* W3Se4Te2 (P3m1, trigonal), 3 GPa: r2SCAN+D3(BJ) calculated bandgap energy 0.9 eV